Simulation summary

## an extra N atom in amorphous W36Si14N50, in one cell, at the highest saddle of the easiest endless path, with nearby atoms W 1.78, W 1.95, W 2.42 Å away
r2SCAN meta-GGA results
remark: a learned potential made the glass
imaginary vibrational frequency of N in the fixed host (lowest of three modes): 71 cm⁻¹
vibrational frequency of N in the fixed host (middle of three modes): 415 cm⁻¹
vibrational frequency of N in the fixed host (highest of three modes): 942 cm⁻¹